Simulation summary

the gas-phase protolysis MoO2(acac)2 + HI → MoO2(acac)I + Hacac (Hacac: acetylacetone (enol), acac: acetylacetonate) was studied in transition-state theory with Eckart tunneling on ωB97M-V//ωB97X-D3(BJ) (remark: this method missed its lab check on rates), where its log10 k at 100 °C (high-pressure limit, k in cm³ molecule⁻¹ s⁻¹) equals -22.2, its log10 k at 200 °C (high-pressure limit, k in cm³ molecule⁻¹ s⁻¹) equals -20.5, its log10 k at 300 °C (high-pressure limit, k in cm³ molecule⁻¹ s⁻¹) equals -19.4 and its log10 k at 400 °C (high-pressure limit, k in cm³ molecule⁻¹ s⁻¹) equals -18.6.
cation-codoped polar orthorhombic ZrO2 containing Ge (6.25% of cation sites) and Sn (6.25% of cation sites) (at zero stress, single quasirandom Zr28Ge2Sn2O64 supercell without domain walls, tensor axes: 1 long axis, 3 along P (P = 0 in fluorite)) was studied in r2SCAN (remark: not checked against measurements; the polar phase is strongly distorted), where its elastic constant C11 equals 220 GPa, its elastic constant C22 equals 361 GPa, its elastic constant C33 equals 362 GPa, its elastic constant C23 equals 127 GPa, its elastic constant C13 equals 56 GPa and its elastic constant C12 equals 93 GPa.
Within r2SCAN, bulk GaSb (F-43m) in which 3.12% of the gallium sites are occupied by boron (impurity density 5.5×10²⁰ cm⁻³) (periodic dopant array, charge state q = 0, cell fixed to the undoped r2SCAN+rVV10 lattice, no SOC) (remark: not checked against measurements) is found to have a shift of the valence band maximum on doping, referenced to the host atomic cores of -0.007 eV, a fraction of spectral weight preserved at the valence band edge of 98 %, a B character of the VBM of 0.5 %, a conduction-band shift ΔEc relative to the undoped crystal, aligned at the host cores of -0.080 eV, a Bloch character retained by the conduction band edge of 98 % and an atom-projected weight of B at the conduction band edge EC of 3.9 %.
Within r2SCAN, a sulfur dopant on a carbon site adjacent to a boron dopant on a carbon site in 4H-silicon carbide in P63mc (4H polytype, charge -1, on the C site with 4 Si at 1.88 to 1.90 Å and the C site with 4 Si at 1.89 Å, atom: Si with 2 C at 1.85 to 1.86 Å, 1 B at 1.87 Å and 1 S at 2.18 Å, 1.9 Å from the defect) is found to have a ground-state Bader charge of Si of 2.51 e and a shift in the QTAIM atomic charge of Si from its value in the defect-free crystal of -0.22 e.
Within r2SCAN+rVV10//rev-vdW-DF2, TiBr on Al-terminated Al3Ti(110) with a preadsorbed Al(CH3) density of 5.7 × 10¹⁴ cm⁻² (lateral cell area: 1.4 nm²) (remark: the same calculation in rev-vdW-DF2 missed its lab check on clean surfaces; the layer rearranges into a lower form than its reference; the program warned about an electronic state; the search may have missed a lower arrangement of the layer) is found to have an adsorption energy penalty vs. the clean surface (positive = weaker binding) of -0.43 eV.
Within r2SCAN+rVV10, the etch step (*O)3Si(OCH3) + HF(g) → (*O)3SiF + CH3OH(g) (HF replacing OCH3) on α-cristobalite SiO2(101) with 4.9 OCH3 per nm² (1.63 nm² cell) is found to have a slab HOMO energy vs. vacuum after reaction, with any gas-phase product removed of -6.81 eV, an E_LUMO − E_vac of the slab (after the step, any gaseous product desorbed) of -0.60 eV and a dipole moment change Δμz per cell (z pointing out of the surface, after minus before the step, any volatile product removed) of -0.13 e Å.
Within r2SCAN+rVV10, one H2O molecule in glassy SnO2 (at one cell's bottleneck, in a ring of 5 Sn and 5 O atoms, centred 0.96 Å from the nearest atom of the undisturbed glass, closest contact H to O 1.33 Å) (remark: not checked against measurements; a learned potential made the glass; bonds of the glass change; for the intact gas, which may also react with the glass; the barrier is only a lower bound for its path) is found to have a permeation activation energy EP (maximum along the most favorable pathway through the glass, measured from the free gas) of 2.49 eV, a diffusion activation energy ED (maximum along the most favourable pathway through the glass, measured from the most stable site) of 3.20 eV and a zero-point vibrational energy correction to the permeation barrier height of 0.11 eV.
Within RPBE+D4, Mg substituting for Al at the coincidence interface of Al-terminated θ-CuAl2(001) with two sheets of graphene (one solute atom per 1.08 nm², matched at 3:20 surface cells, rotated by 15°, graphene strained by 3.5% and -0.4%) (remark: the same calculation in r2SCAN missed its lab check; an idealized interface, with no sites tried inside the graphene; its dispersion energy is unsure; its electronic state is unsure) is found to have a solute-induced change in the work of separation per solute atom in the Rice-Wang model, solute on the CuAl2 side after fracture (negative = embrittling) of 0.05 eV.